Relaxed structures from a DFT study of Bi on Ga's site in Ga3AlAs4 (P-43m)

They can include metastable forms and reference structures, such as a clean host or a free molecule. Learned potentials proposed many of the starting structures, and made any amorphous part.

A periodic cell (Al6As24BiGa17, charge +2), relaxed in r2SCAN:
48
Lattice="-5.6712 -5.6712 5.6712 -5.6712 5.6712 5.6712 -5.6712 0 -11.3425" pbc="T T T"
As -7.241 1.287 -6.949
Ga -8.45 -2.78 -5.721
Al -5.617 -0.036 -5.631
Ga -8.566 2.894 -5.619
As -9.768 -4.39 -4.388
As -7.065 -1.43 -4.24
As -9.94 1.413 -4.238
As -4.248 1.415 -4.239
Ga -8.44 0.053 -2.877
Bi -11.342 -2.849 -2.838
Ga -2.833 -0.018 -2.837
Ga -5.655 2.829 -2.827
Ga -11.339 2.852 -2.836
As -4.248 -1.41 -1.412
As -12.74 1.416 -1.431
As -7.072 1.432 -1.406
As -9.92 4.244 -1.416
As -9.778 -1.295 -1.289
Al -5.669 -0.006 -0.009
Ga -8.497 2.837 0.005
Ga -8.442 -2.892 0.058
Al -11.366 0.05 0.051
As -12.735 -1.429 1.421
As -7.073 -1.403 1.425
As -9.902 1.425 1.428
As -4.28 1.421 1.418
As -7.09 4.259 1.412
Ga -5.682 -2.842 2.824
Ga -8.502 -0.008 2.837
Ga -2.892 -0.047 2.777
Ga -11.308 2.834 2.848
Ga -5.699 2.835 2.821
Ga -14.111 -0.047 2.899
As -7.091 -4.254 4.237
As -9.935 -1.402 4.246
As -7.104 1.427 4.246
As -4.275 4.245 4.239
As -4.273 -1.428 4.251
As -12.726 1.422 4.256
Ga -8.57 -2.892 5.612
Al -5.644 0.048 5.623
Al -5.725 5.637 5.63
Al -11.341 -0.007 5.682
Ga -8.513 2.839 5.664
As -7.235 -1.293 6.959
As -9.936 1.432 7.076
As -7.089 4.243 7.089
Ga -8.569 0.054 8.549

A periodic cell (Al6As24BiGa17), relaxed in r2SCAN:
48
Lattice="-5.6712 -5.6712 5.6712 -5.6712 5.6712 5.6712 -5.6712 0 -11.3425" pbc="T T T"
As -7.277 1.188 -6.893
Ga -8.455 -2.825 -5.692
Ga -8.557 2.843 -5.651
Al -5.646 -0.054 -5.612
As -9.746 -4.464 -4.436
As -7.068 -1.442 -4.21
As -9.944 1.422 -4.23
Bi -11.345 -2.852 -2.823
Ga -5.662 -2.839 -2.78
Ga -2.834 -0.026 -2.837
Ga -8.445 0.056 -2.845
Ga -11.343 2.848 -2.834
As -4.252 -1.41 -1.39
As -12.738 1.421 -1.439
As -7.047 1.457 -1.421
As -9.919 4.254 -1.42
As -9.738 -1.217 -1.224
Al -5.677 0.004 -0.001
Al -11.349 0.055 0.05
Ga -8.509 2.832 -0.009
Ga -8.452 -2.834 0.051
As -9.902 -4.262 1.42
As -12.727 -1.457 1.396
As -1.42 -1.418 1.418
As -4.252 1.408 1.396
As -9.929 1.457 1.444
As -7.088 4.258 1.391
As -7.064 -1.395 1.457
Ga -11.31 -2.836 2.811
Ga -14.11 -0.061 2.846
Ga -2.903 -0.065 2.82
Ga -8.501 0.029 2.834
Ga -5.673 2.835 2.781
Ga -5.697 -2.841 2.856
As -7.106 -4.264 4.249
As -9.942 -1.392 4.211
As -7.076 1.458 4.228
As -4.267 4.232 4.212
As -4.285 -1.459 4.274
As -12.757 1.406 4.275
Ga -8.557 -2.835 5.615
Al -5.661 0.053 5.625
Al -5.691 5.622 5.617
Al -11.334 0 5.673
Ga -8.501 2.833 5.675
As -7.264 -1.228 6.902
As -9.958 1.455 7.089
Ga -8.563 0.053 8.513

A periodic cell (Al6As24BiGa17, charge +1, atomic moments summing to 0.5 μB), relaxed in r2SCAN:
48
Lattice="-5.6712 -5.6712 5.6712 -5.6712 5.6712 5.6712 -5.6712 0 -11.3425" pbc="T T T"
As -7.249 1.243 -6.928
Ga -8.44 -2.8 -5.712
Al -5.625 -0.04 -5.625
Ga -8.551 2.87 -5.64
As -9.745 -4.427 -4.423
As -12.753 4.25 -4.257
As -7.058 -1.432 -4.227
As -9.933 1.421 -4.239
Ga -8.432 0.061 -2.866
Bi -11.322 -2.839 -2.829
Ga -2.825 -0.016 -2.842
Ga -11.33 2.853 -2.839
As -4.239 -1.402 -1.403
As -12.73 1.421 -1.441
As -7.049 1.451 -1.418
As -9.911 4.254 -1.422
As -9.742 -1.242 -1.25
Al -5.666 0.004 -0.007
Ga -8.495 2.84 -0.006
Ga -8.434 -2.859 0.053
Al -11.351 0.06 0.051
As -9.901 -4.254 1.423
As -12.723 -1.44 1.406
As -7.058 -1.396 1.441
As -9.908 1.449 1.434
As -4.257 1.418 1.405
As -7.08 4.263 1.398
Ga -11.305 -2.832 2.825
Ga -5.678 -2.836 2.841
Ga -2.889 -0.053 2.794
Ga -8.494 0.016 2.83
Ga -5.676 2.838 2.798
Ga -14.103 -0.051 2.864
Ga -11.31 2.841 2.87
As -7.089 -4.256 4.24
As -9.928 -1.391 4.228
As -7.081 1.446 4.234
As -4.261 4.241 4.223
As -4.269 -1.438 4.262
As -12.733 1.418 4.26
Ga -8.554 -2.86 5.611
Al -5.646 0.053 5.623
Al -5.699 5.631 5.62
Al -11.329 0.002 5.674
Ga -8.499 2.839 5.666
As -7.241 -1.26 6.928
As -9.939 1.448 7.081
Ga -8.557 0.057 8.525

A periodic cell (Al6As24BiGa17, charge -2), relaxed in r2SCAN with forces of up to 0.17 eV/Å left:
48
Lattice="-5.6712 -5.6712 5.6712 -5.6712 5.6712 5.6712 -5.6712 0 -11.3425" pbc="T T T"
Ga -8.345 0.149 -8.665
As -7.667 0.817 -6.381
Ga -8.504 -2.753 -5.67
Al -11.245 0.064 -5.741
Al -5.602 -0.029 -5.556
Ga -8.529 2.904 -5.584
As -9.783 -4.372 -4.36
As -7.038 -1.457 -4.162
As -9.958 1.473 -4.188
Bi -11.929 -3.451 -2.895
Ga -8.483 0.045 -2.797
Ga -2.832 0.02 -2.828
Ga -11.372 2.83 -2.785
As -9.931 -1.369 -1.5
As -7.092 -4.257 -1.367
As -4.24 -1.421 -1.41
As -12.768 1.438 -1.373
As -7.034 1.469 -1.423
As -9.91 4.275 -1.412
Ga -8.527 -2.718 -0.058
Al -16.967 -0.029 -0.034
Al -11.245 0.029 -0.036
Al -5.66 0.017 -0.016
Ga -8.482 2.858 -0.005
As -9.868 -4.196 1.419
As -12.679 -1.381 1.403
As -7.056 -1.421 1.403
As -9.894 1.448 1.424
As -4.267 1.476 1.355
As -7.077 4.293 1.412
Ga -11.303 -2.8 2.82
Ga -14.105 -0.02 2.839
Ga -8.455 0.02 2.795
Ga -5.66 2.862 2.798
Ga -5.679 -2.849 2.868
Ga -11.337 2.788 2.894
As -4.219 -1.39 4.147
As -9.917 -1.351 4.2
As -7.052 1.446 4.213
As -7.086 -4.256 4.281
Ga -8.514 -2.757 5.629
Al -11.322 0.013 5.671
Ga -8.476 2.814 5.654
As -7.128 -1.241 6.931
As -7.042 4.208 7.042
As -9.933 1.445 7.082
Ga -8.479 0.063 8.471
As -9.876 -1.417 9.862

A periodic cell (Al6As24BiGa17, charge -1, atomic moments summing to 0.4 μB), relaxed in r2SCAN:
48
Lattice="-5.6712 -5.6712 5.6712 -5.6712 5.6712 5.6712 -5.6712 0 -11.3425" pbc="T T T"
As -7.089 -1.41 -9.923
As -7.33 1.144 -6.847
Ga -8.452 -2.833 -5.694
Al -5.656 -0.053 -5.605
Ga -8.564 2.838 -5.646
As -9.699 -4.511 -4.481
As -7.079 -1.445 -4.197
As -9.955 1.433 -4.229
Bi -11.34 -3.02 -2.817
Ga -5.671 -2.832 -2.774
Ga -2.833 -0.02 -2.837
Ga -8.454 0.071 -2.836
Ga -11.344 2.845 -2.834
As -7.105 -4.251 -1.398
As -4.252 -1.402 -1.393
As -12.731 1.431 -1.437
As -7.046 1.46 -1.416
As -9.921 4.262 -1.423
As -9.77 -1.205 -1.254
Ga -8.479 -2.8 0.037
Al -5.666 0.011 0.004
Ga -8.511 2.844 -0.01
Al -11.333 0.066 0.052
As -9.905 -4.262 1.412
As -12.705 -1.472 1.389
As -7.068 -1.385 1.447
As -4.232 1.42 1.396
As -7.087 4.268 1.393
As -9.928 1.469 1.454
Ga -11.299 -2.838 2.821
Ga -5.706 -2.839 2.849
Ga -14.092 -0.071 2.836
Ga -2.922 -0.074 2.83
Ga -8.504 0.023 2.833
Ga -5.666 2.839 2.774
As -9.939 -1.382 4.226
As -7.078 1.465 4.214
As -4.258 4.228 4.195
As -7.103 -4.261 4.254
As -4.305 -1.471 4.282
Ga -8.527 -2.799 5.632
Al -5.677 0.064 5.623
Al -5.684 5.62 5.605
Al -11.343 0.011 5.668
Ga -8.495 2.843 5.673
As -7.229 -1.217 6.933
As -9.957 1.459 7.084
Ga -8.552 0.068 8.502

A periodic cell (Al6As24BiGa17, charge -1, atomic moments summing to 0.4 μB), relaxed in r2SCAN with forces of up to 0.24 eV/Å left:
48
Lattice="-5.6712 -5.6712 5.6712 -5.6712 5.6712 5.6712 -5.6712 0 -11.3425" pbc="T T T"
As -7.542 0.935 -6.618
Ga -8.47 -2.788 -5.681
Al -5.612 -0.046 -5.603
Ga -8.566 2.88 -5.625
As -9.753 -4.407 -4.399
As -12.738 4.259 -4.256
As -7.04 -1.447 -4.193
As -9.96 1.464 -4.211
Ga -2.843 -0.009 -2.851
Ga -8.445 0.072 -2.855
Ga -11.363 2.837 -2.801
Bi -11.562 -3.187 -2.73
As -7.095 -4.263 -1.392
As -4.244 -1.417 -1.409
As -9.83 -1.272 -1.392
As -12.759 1.429 -1.407
As -7.031 1.46 -1.426
As -9.905 4.261 -1.428
Ga -8.489 -2.767 -0.017
Al -5.647 0.016 -0.008
Al -11.29 0.053 0.004
Ga -8.488 2.846 -0.016
As -9.889 -4.222 1.401
As -12.688 -1.433 1.379
As -7.065 -1.393 1.418
As -9.904 1.455 1.432
As -4.229 1.45 1.389
As -7.077 4.278 1.393
Ga -5.719 -2.861 2.84
Ga -11.295 -2.817 2.819
Ga -14.095 -0.051 2.823
Ga -2.905 -0.062 2.789
Ga -8.479 0.025 2.821
Ga -5.66 2.861 2.788
Ga -11.341 2.806 2.889
As -4.313 -1.47 4.237
As -9.916 -1.375 4.221
As -7.063 1.47 4.211
As -7.112 -4.267 4.256
Ga -8.498 -2.777 5.639
Al -5.637 0.079 5.615
Al -11.326 0.011 5.664
Ga -8.48 2.845 5.666
As -7.154 -1.232 6.953
As -9.943 1.459 7.076
Ga -8.521 0.068 8.475
As -9.91 -1.408 9.87
Al -11.333 -0.017 11.298

A periodic cell (Al12As48BiGa35, charge +2), relaxed in r2SCAN:
96
Lattice="5.6712 11.3425 5.6712 5.6712 5.6712 -11.3425 -5.6712 11.3425 -5.6712" pbc="T T T"
As 4.238 12.767 -12.77
As 1.411 15.578 -12.76
Ga 2.847 14.181 -11.33
Al 0.043 16.964 -11.289
Ga 2.893 19.797 -11.281
As 4.109 10.06 -10.063
As 1.399 12.773 -9.938
As -1.434 15.588 -9.919
As 4.259 15.599 -9.921
As 1.418 18.427 -9.904
As 4.268 21.277 -9.912
Bi 5.674 8.51 -8.503
Ga 2.771 11.398 -8.456
Ga 0.003 14.188 -8.504
Ga 5.675 14.191 -8.502
Ga 2.845 17.003 -8.491
Ga 5.671 19.831 -8.51
Ga 0.005 19.853 -8.488
Ga 2.834 22.676 -8.495
Ga 5.671 25.494 -8.508
As 1.389 9.921 -7.088
As -1.406 12.749 -7.105
As 4.252 12.774 -7.088
As 1.417 15.593 -7.085
As 7.088 15.6 -7.086
As 4.254 18.43 -7.087
As 1.419 21.268 -7.079
As 7.069 21.278 -7.104
As 4.249 24.098 -7.086
As 4.1 6.948 -6.953
As 7.236 10.069 -6.95
Al -0.001 11.354 -5.661
Ga -2.777 14.23 -5.729
Ga 2.828 14.184 -5.66
Ga 8.497 14.176 -5.679
Al 0.016 17.021 -5.676
Al 5.656 17.002 -5.68
Ga 2.835 19.844 -5.673
Ga 8.445 19.796 -5.735
Al 5.659 22.681 -5.672
Ga 2.773 8.557 -5.607
Al 5.624 11.394 -5.615
As -4.108 12.617 -4.391
As -1.402 9.907 -4.266
As -1.39 15.596 -4.255
As 4.253 15.595 -4.255
As 9.928 15.578 -4.253
As 1.424 18.428 -4.255
As 7.064 18.428 -4.259
As 4.25 21.268 -4.261
As 1.399 7.074 -4.237
As 4.253 9.926 -4.232
As 1.418 12.756 -4.25
As 7.1 12.766 -4.24
Ga 8.437 16.947 -2.888
Ga -2.769 17.076 -2.887
Ga 0.01 19.85 -2.855
Ga 2.847 5.681 -2.828
Ga 0.008 8.51 -2.822
Ga -2.771 11.278 -2.78
Ga 2.83 11.351 -2.819
Ga 0.024 14.181 -2.827
Ga 5.653 14.171 -2.838
Ga 2.836 17.009 -2.838
Ga 5.645 19.844 -2.84
Ga 2.835 22.686 -2.849
As 1.411 4.25 -1.436
As 4.261 7.088 -1.412
As 1.42 9.924 -1.411
As -1.393 12.756 -1.411
As 4.254 12.758 -1.411
As 1.425 15.6 -1.41
As 7.064 15.579 -1.405
As -1.396 18.448 -1.407
As 4.249 18.424 -1.417
As 1.434 21.256 -1.431
Al 0.046 5.724 -0.053
Ga 2.851 8.515 -0.005
Al 0.015 11.333 0.013
Al 5.669 11.34 -0.002
Ga 2.837 14.174 0.001
Ga 8.502 14.169 -0.004
Al 0.007 17.008 -0.003
Al 5.659 17.014 0
Ga 2.835 19.835 -0.001
As 1.418 7.106 1.416
As 4.259 9.928 1.415
As 1.421 12.758 1.417
As 7.087 12.754 1.41
As 4.251 15.597 1.412
As 1.418 18.424 1.413
Ga 2.829 11.331 2.824
Ga 5.67 14.174 2.811
Ga 2.833 17.006 2.825
As 4.256 12.757 4.235
Al 5.627 11.285 5.614

A periodic cell (Al12As48BiGa35), relaxed in r2SCAN:
96
Lattice="5.6712 11.3425 5.6712 5.6712 5.6712 -11.3425 -5.6712 11.3425 -5.6712" pbc="T T T"
Ga 0.004 14.181 -14.177
As 1.416 15.607 -12.761
Ga 2.837 14.186 -11.343
Al -0.004 16.967 -11.291
Ga 2.886 19.852 -11.296
As 4.077 10.105 -10.102
As 1.395 12.788 -9.944
As -1.425 15.57 -9.897
As 4.259 15.601 -9.928
As 1.419 18.432 -9.928
As 7.086 18.427 -9.924
As 4.285 21.279 -9.903
Bi 5.674 8.491 -8.504
Ga -2.822 11.348 -8.513
Ga 2.788 11.397 -8.501
Ga 0.004 14.175 -8.514
Ga 5.676 14.183 -8.506
Ga 2.84 17.013 -8.507
Ga 5.675 19.846 -8.506
Ga 2.836 22.687 -8.503
As 1.42 9.923 -7.09
As -1.373 12.75 -7.113
As 4.256 12.765 -7.087
As 1.417 15.593 -7.1
As 7.091 15.599 -7.086
As 4.26 18.427 -7.092
As 1.414 21.267 -7.091
As 7.065 21.273 -7.109
As 4.256 24.106 -7.09
As 4.043 6.885 -6.889
As 7.279 10.124 -6.908
Al -0.011 5.677 -5.659
Al 0.01 11.339 -5.672
Ga -2.774 14.181 -5.727
Ga 2.833 14.184 -5.674
Ga 8.512 14.184 -5.666
Al 0.008 17.006 -5.685
Al 5.669 17.009 -5.671
Ga 2.84 19.847 -5.682
Ga 8.462 19.84 -5.719
Al 5.668 22.686 -5.676
Ga 2.833 25.513 -5.669
Ga 2.777 8.507 -5.611
Al 5.673 11.396 -5.623
As -4.051 12.558 -4.461
As -1.381 9.898 -4.268
As 4.253 9.929 -4.258
As 1.42 12.759 -4.257
As -1.406 15.599 -4.259
As 4.256 15.591 -4.253
As 9.932 15.606 -4.25
As 1.426 18.417 -4.277
As 7.083 18.429 -4.256
As 4.256 21.268 -4.264
As 1.385 7.078 -4.211
As 7.088 12.795 -4.218
Ga 0.031 19.849 -2.868
Ga 0.003 2.834 -2.837
Ga 2.838 5.668 -2.831
Ga -0.008 8.503 -2.825
Ga 5.669 8.507 -2.839
Ga -2.774 11.29 -2.835
Ga 2.825 11.333 -2.832
Ga 0.01 14.18 -2.836
Ga 5.645 14.173 -2.807
Ga 2.837 17.01 -2.843
Ga 8.439 16.953 -2.836
Ga -2.77 17.075 -2.843
Ga 5.667 19.85 -2.84
As 1.437 21.244 -1.457
As 1.417 4.254 -1.412
As -1.431 7.113 -1.435
As 4.257 7.088 -1.417
As 1.409 9.921 -1.415
As 4.236 12.744 -1.412
As -1.412 12.764 -1.418
As 1.421 15.6 -1.415
As 7.045 15.57 -1.391
As 4.255 18.426 -1.423
As -1.373 18.473 -1.417
Al 0.004 22.632 -0.061
Al 0.003 5.72 -0.042
Ga 2.839 8.512 -0.004
Al 0.003 11.344 -0.001
Al 5.67 11.341 -0.003
Ga 2.831 14.174 0.004
Al 0.009 17.02 -0.002
Ga 2.842 19.846 -0.007
As 1.422 7.093 1.416
As 4.262 9.923 1.41
As 7.085 12.754 1.417
As 4.251 15.592 1.418
As 1.421 18.436 1.417
Ga 2.837 11.336 2.828
Ga 2.835 17.012 2.832
As 4.254 12.756 4.249

A periodic cell (Al12As48BiGa35, charge +1, atomic moments summing to 0.5 μB), relaxed in r2SCAN:
96
Lattice="5.6712 11.3425 5.6712 5.6712 5.6712 -11.3425 -5.6712 11.3425 -5.6712" pbc="T T T"
As 4.24 12.774 -12.772
As 1.411 15.588 -12.759
Ga 2.841 14.181 -11.335
Al 0.02 16.962 -11.287
Ga 2.894 19.819 -11.286
As 4.086 10.082 -10.087
As 1.396 12.78 -9.936
As -1.43 15.575 -9.905
As 4.257 15.596 -9.921
As 1.417 18.428 -9.914
As 7.086 18.425 -9.925
As 4.278 21.274 -9.904
Bi 5.669 8.497 -8.504
Ga 2.779 11.394 -8.478
Ga 0.002 14.18 -8.505
Ga 5.675 14.185 -8.501
Ga 2.841 17.006 -8.497
Ga 5.671 19.833 -8.506
Ga 0.003 19.851 -8.495
Ga 2.836 22.681 -8.498
Ga 8.502 22.678 -8.509
Ga 5.672 25.504 -8.504
As 1.405 9.917 -7.089
As -1.389 12.744 -7.107
As 4.254 12.766 -7.086
As 1.418 15.592 -7.089
As 7.092 15.597 -7.082
As 4.255 18.425 -7.086
As 1.419 21.269 -7.081
As 7.064 21.27 -7.105
As 4.251 24.099 -7.083
As 4.073 6.914 -6.918
As 7.259 10.09 -6.923
Al 0.006 11.342 -5.664
Ga -2.775 14.2 -5.724
Ga 2.831 14.18 -5.666
Ga 8.505 14.176 -5.669
Al 0.008 17.011 -5.679
Al 5.661 17.003 -5.674
Ga 2.835 19.842 -5.674
Ga 8.451 19.814 -5.729
Al 5.665 22.682 -5.672
Ga 2.777 8.529 -5.607
Al 5.648 11.391 -5.617
As -4.078 12.585 -4.42
As -1.39 9.898 -4.265
As 1.418 12.757 -4.251
As -1.401 15.595 -4.252
As 4.253 15.592 -4.253
As 1.424 18.415 -4.265
As 7.072 18.426 -4.255
As 4.253 21.267 -4.263
As 1.393 7.072 -4.221
As 4.253 9.925 -4.241
As 7.09 12.779 -4.225
As 9.93 15.589 -4.248
Ga 8.438 16.949 -2.86
Ga -2.773 17.073 -2.859
Ga 0.022 19.846 -2.863
Ga 2.842 5.67 -2.826
Ga 0.001 8.503 -2.821
Ga -2.773 11.279 -2.807
Ga 2.825 11.339 -2.823
Ga 0.017 14.18 -2.828
Ga 5.644 14.169 -2.821
Ga 2.837 17.006 -2.836
Ga 5.653 19.845 -2.839
Ga 2.841 22.682 -2.842
As 1.413 4.247 -1.419
As 4.257 7.086 -1.414
As 1.415 9.92 -1.409
As 4.243 12.746 -1.407
As -1.402 12.756 -1.415
As 1.423 15.598 -1.407
As 7.052 15.572 -1.399
As 4.253 18.42 -1.415
As -1.383 18.46 -1.412
As 1.432 21.246 -1.44
Al -0.02 22.627 -0.053
Al 0.022 5.718 -0.045
Ga 2.844 8.51 0
Al 0.006 11.334 0.008
Al 5.668 11.337 0.002
Ga 2.834 14.17 0.007
Ga 8.5 14.169 0.001
Al 0.006 17.013 0.001
Al 5.66 17.012 0.01
Ga 2.838 19.837 -0.001
As 1.418 7.096 1.42
As 4.256 9.924 1.417
As 7.087 12.75 1.417
As 4.249 15.593 1.42
As 1.42 18.427 1.416
Ga 2.831 11.334 2.829
Ga 5.672 14.172 2.825
As 4.256 12.752 4.245

A periodic cell (Al6As24BiGa17, charge +2), relaxed in HSE06 with forces of up to 0.12 eV/Å left:
48
Lattice="-5.6712 -5.6712 5.6712 -5.6712 5.6712 5.6712 -5.6712 0 -11.3425" pbc="T T T"
As -7.218 1.298 -6.967
Ga -8.451 -2.781 -5.717
Al -5.616 -0.036 -5.627
Ga -8.558 2.891 -5.626
As -9.79 -4.372 -4.376
As -7.067 -1.428 -4.239
As -9.935 1.416 -4.24
Ga -8.442 0.052 -2.874
Bi -11.341 -2.84 -2.835
Ga -2.832 -0.02 -2.836
Ga -11.34 2.852 -2.836
As -4.25 -1.411 -1.41
As -12.744 1.417 -1.431
As -7.073 1.433 -1.408
As -9.919 4.244 -1.415
As -9.794 -1.306 -1.302
Al -11.37 0.048 0.049
Al -5.675 -0.009 -0.008
Ga -8.498 2.836 0.008
Ga -8.442 -2.887 0.054
As -9.913 -4.256 1.43
As -12.74 -1.428 1.421
As -7.077 -1.406 1.43
As -9.911 1.426 1.427
As -4.277 1.415 1.413
As -7.087 4.26 1.41
Ga -11.326 -2.844 2.84
Ga -5.682 -2.842 2.83
Ga -8.504 -0.003 2.835
Ga -2.892 -0.045 2.78
Ga -5.694 2.832 2.817
Ga -14.119 -0.044 2.894
Ga -11.314 2.833 2.852
As -7.093 -4.254 4.241
As -9.933 -1.406 4.241
As -7.098 1.428 4.244
As -4.272 4.244 4.239
As -4.27 -1.428 4.254
As -12.731 1.416 4.258
Ga -8.568 -2.887 5.614
Al -5.642 0.05 5.624
Al -5.723 5.635 5.629
Al -11.335 -0.009 5.681
Ga -8.513 2.837 5.663
As -7.216 -1.307 6.973
As -9.935 1.433 7.081
As -7.091 4.244 7.088
Ga -8.567 0.052 8.547

A periodic cell (Al6As24BiGa17, charge +1, net moment 1 μB), relaxed in HSE06:
48
Lattice="-5.6712 -5.6712 5.6712 -5.6712 5.6712 5.6712 -5.6712 0 -11.3425" pbc="T T T"
As -7.237 1.256 -6.936
Ga -8.443 -2.804 -5.713
Al -5.631 -0.041 -5.624
Ga -8.549 2.868 -5.638
As -9.755 -4.414 -4.411
As -12.75 4.254 -4.256
As -7.065 -1.434 -4.226
As -9.933 1.421 -4.239
Ga -8.434 0.061 -2.86
Bi -11.33 -2.84 -2.837
Ga -2.824 -0.014 -2.84
Ga -11.33 2.852 -2.839
As -4.24 -1.406 -1.406
As -12.727 1.421 -1.439
As -7.048 1.45 -1.417
As -9.912 4.256 -1.42
As -9.751 -1.256 -1.263
Al -5.662 0.003 -0.007
Al -11.343 0.058 0.047
Ga -8.493 2.842 -0.005
Ga -8.437 -2.856 0.053
As -9.902 -4.256 1.419
As -12.721 -1.438 1.403
As -7.057 -1.397 1.44
As -9.908 1.45 1.436
As -4.252 1.418 1.405
As -7.08 4.264 1.401
Ga -11.308 -2.834 2.823
Ga -5.678 -2.835 2.842
Ga -8.495 0.014 2.832
Ga -2.884 -0.049 2.8
Ga -5.674 2.838 2.798
Ga -14.107 -0.05 2.862
Ga -11.316 2.839 2.869
As -7.086 -4.256 4.244
As -9.93 -1.396 4.226
As -7.082 1.448 4.231
As -4.256 4.238 4.221
As -4.268 -1.436 4.262
As -12.739 1.418 4.259
Ga -8.551 -2.857 5.611
Al -5.649 0.055 5.621
Al -5.691 5.631 5.62
Al -11.331 0.002 5.672
Ga -8.498 2.841 5.668
As -7.235 -1.264 6.935
As -9.94 1.447 7.081
Ga -8.555 0.059 8.525

A periodic cell (Al6As24BiGa17), relaxed in HSE06:
48
Lattice="-5.6712 -5.6712 5.6712 -5.6712 5.6712 5.6712 -5.6712 0 -11.3425" pbc="T T T"
As -7.277 1.188 -6.893
Ga -8.455 -2.825 -5.692
Ga -8.557 2.843 -5.651
Al -5.646 -0.054 -5.612
As -9.746 -4.464 -4.436
As -7.068 -1.442 -4.21
As -9.944 1.422 -4.23
Bi -11.345 -2.852 -2.823
Ga -5.662 -2.839 -2.78
Ga -2.834 -0.026 -2.837
Ga -8.445 0.056 -2.845
Ga -11.343 2.848 -2.834
As -4.252 -1.41 -1.39
As -12.738 1.421 -1.439
As -7.047 1.457 -1.421
As -9.919 4.254 -1.42
As -9.738 -1.217 -1.224
Al -5.677 0.004 -0.001
Al -11.349 0.055 0.05
Ga -8.509 2.832 -0.009
Ga -8.452 -2.834 0.051
As -9.902 -4.262 1.42
As -12.727 -1.457 1.396
As -1.42 -1.418 1.418
As -4.252 1.408 1.396
As -9.929 1.457 1.444
As -7.088 4.258 1.391
As -7.064 -1.395 1.457
Ga -11.31 -2.836 2.811
Ga -14.11 -0.061 2.846
Ga -2.903 -0.065 2.82
Ga -8.501 0.029 2.834
Ga -5.673 2.835 2.781
Ga -5.697 -2.841 2.856
As -7.106 -4.264 4.249
As -9.942 -1.392 4.211
As -7.076 1.458 4.228
As -4.267 4.232 4.212
As -4.285 -1.459 4.274
As -12.757 1.406 4.275
Ga -8.557 -2.835 5.615
Al -5.661 0.053 5.625
Al -5.691 5.622 5.617
Al -11.334 0 5.673
Ga -8.501 2.833 5.675
As -7.264 -1.228 6.902
As -9.958 1.455 7.089
Ga -8.563 0.053 8.513

A periodic cell (Al6As24BiGa17, charge -2), relaxed in HSE06 with forces of up to 0.11 eV/Å left:
48
Lattice="-5.6712 -5.6712 5.6712 -5.6712 5.6712 5.6712 -5.6712 0 -11.3425" pbc="T T T"
As -7.659 0.823 -6.399
Ga -8.506 -2.744 -5.667
Al -11.231 0.059 -5.738
Al -5.603 -0.028 -5.561
Ga -8.529 2.907 -5.595
As -9.786 -4.357 -4.347
As -12.707 4.202 -4.298
As -7.038 -1.448 -4.162
As -9.946 1.473 -4.189
Bi -11.935 -3.445 -2.919
Ga -14.143 0.056 -2.868
Ga -8.494 0.03 -2.789
Ga -2.831 0.013 -2.83
Ga -11.375 2.816 -2.78
As -9.958 -1.392 -1.522
As -7.1 -4.248 -1.353
As -4.239 -1.42 -1.396
As -12.772 1.429 -1.357
As -7.032 1.468 -1.438
As -9.916 4.273 -1.418
Ga -8.539 -2.698 -0.062
Al -16.971 -0.013 -0.02
Al -11.23 0.02 -0.046
Al -5.676 0.01 -0.012
Ga -8.486 2.853 -0.015
As -4.266 1.47 1.342
As -9.86 -4.197 1.413
As -12.684 -1.37 1.391
As -7.06 -1.429 1.42
As -9.908 1.46 1.428
As -7.075 4.285 1.404
Ga -2.666 0.155 2.666
Ga -11.304 -2.795 2.804
Ga -14.106 -0.013 2.844
Ga -8.465 0.025 2.797
Ga -5.652 2.858 2.794
Ga -5.673 -2.842 2.882
Ga -11.342 2.798 2.905
As -4.205 -1.382 4.145
As -9.914 -1.365 4.201
As -7.043 1.44 4.214
As -7.091 -4.258 4.279
Ga -8.497 -2.753 5.641
Al -11.319 0.011 5.667
Ga -8.476 2.803 5.66
As -7.101 -1.244 6.944
As -9.939 1.441 7.093
As -9.89 -1.405 9.868

A periodic cell (Al6As24BiGa17, charge -1, net moment 1 μB), relaxed in HSE06 with forces of up to 0.12 eV/Å left:
48
Lattice="-5.6712 -5.6712 5.6712 -5.6712 5.6712 5.6712 -5.6712 0 -11.3425" pbc="T T T"
As -7.314 1.15 -6.86
Ga -8.462 -2.829 -5.687
Ga -8.554 2.842 -5.652
Al -5.646 -0.046 -5.609
As -9.716 -4.506 -4.469
As -7.073 -1.438 -4.205
As -9.942 1.431 -4.236
As -12.754 4.253 -4.248
Bi -11.338 -3.033 -2.817
Ga -5.673 -2.827 -2.773
Ga -2.834 -0.022 -2.837
Ga -8.457 0.063 -2.834
Ga -11.343 2.828 -2.834
As -7.096 -4.253 -1.391
As -4.254 -1.403 -1.385
As -12.744 1.429 -1.432
As -7.045 1.461 -1.423
As -9.926 4.253 -1.425
As -9.797 -1.22 -1.278
Ga -8.489 -2.794 0.021
Al -5.678 0.007 0.006
Al -11.337 0.063 0.043
Ga -8.514 2.837 -0.01
As -9.897 -4.255 1.413
As -12.714 -1.459 1.393
As -7.078 -1.394 1.45
As -4.24 1.42 1.389
As -7.087 4.268 1.385
As -9.939 1.467 1.452
Ga -11.3 -2.831 2.814
Ga -14.101 -0.062 2.845
Ga -2.914 -0.066 2.821
Ga -8.503 0.03 2.834
Ga -5.663 2.846 2.772
Ga -5.704 -2.834 2.855
As -9.93 -1.39 4.223
As -7.066 1.467 4.216
As -4.262 4.234 4.204
As -7.111 -4.255 4.253
As -4.298 -1.46 4.279
Ga -8.517 -2.793 5.647
Al -5.674 0.061 5.631
Al -5.693 5.626 5.608
Al -11.332 0.007 5.667
Ga -8.493 2.838 5.675
As -7.2 -1.233 6.957
As -9.957 1.46 7.09
Ga -8.548 0.058 8.499
